First-principles data

Crystal, Symmetry, Method, Remark, Energy relative to the composition-weighted average of NaSbSe2 and NaSbS2 in their R-3m forms [meV per atom]
NaSbSeS, P2/m, r²SCAN, doubtful: the cell and its end members may not have kept one structure, 11.62